Calculated properties

Ag2 Li1 (I4/mmm)
functional: PBEsol
ρ(300 K) for 8 nm × 8 nm wire: 11.2 uOhm cm

Ba3 Na1 Sb1 Sn1 (Pmn21)
functional: HSE06
calculated minimum vertical gap between the valence and conduction bands: 0.52 eV

RuOsGe3 (Pnc2)
functional: r2SCAN+rVV10
cell volume per atom: 15.2 A^3/atom

rock salt potassium fluoride
functional: r2SCAN
net spin moment: 0.00 μB per atom

Ba1 O6 Si2 Zn1 (Pmmm)
functional: r2SCAN
E_form: -2.33 eV/atom

Hg1 I1 S1 Sc1 (Pmmn)
functional: r2SCAN+D4
volumetric mass density: 5.39 g/cc
energy relative to competing phases: 44 meV per atom
DOS at EF: 0.29 per eV per atom

Cu1 Ga2 Ti1 (P4/mmm)
functional: r2SCAN+rVV10
volumetric mass density: 7.38 g/cc
cohesive energy (E_coh): 4.19 eV/atom
DOS at EF: 0.376 per eV per atom

Ca2 S3 Th1 (P-3m1), wavelength: 633, thickness: 200
functional: PBEsol
plasma energy (minimum over polarisation directions): 0.88 eV
ratio of the second-largest to the largest principal plasma energy: 1
reflectance R at λ = 633 nm: 22 %
negative of the ratio of the real to the imaginary part of the permittivity at 633 nm: 0.00
L* colour parameter: 48
CIELAB a*: 6

Be2 Pd3 Y1 (P6/mmm)
functional: r2SCAN
E_form: -0.70 eV/atom

CrSCl (Pmmn)
functional: r2SCAN+rVV10
highest hole effective mass in any crystal direction: 2.49 mₑ
separation ΔE between the top valence band and the next lower band at the hole band edge: 0.45 eV
minimum energy separation to the next conduction band for states near the CBM: 0.00 eV
minimum splitting between the top two valence bands near the VBM: 0.28 eV

Ga1 In1 La6 (P-6m2)
functional: r2SCAN+rVV10
net spin moment: 0.00 μB per atom

Be1 O7 Si2 Zn2 (P-421m)
functional: r2SCAN
net spin moment: 0.00 μB per atom